DFT results

Within r2SCAN+rVV10, rhombohedral Sb₂TeSe₂ (space group R3̄m, #166) is found to have a layer exfoliation energy of 19.8 meV/Å², an exfoliation energy E_exf of 58 meV per atom and an ionisation energy I of the free-standing layer of 5.63 eV.